DFT results

Crystal & Symmetry & Case & Method & E$_{surf}$ [J m⁻²] \\
\hline
CaLiMg$_3$N$_4$Y(101) & Pc & - & r2SCAN+rVV10 & 1.48 \\
moly disilicide (MoSi$_2$) & Pnma & (100) slab & r²SCAN & 2.49 \\